First-principles data

crystal, space group, functional, cell volume per atom [A^3/atom]
Pb3VBr8, R-3m, r²SCAN+U+rVV10, 33.3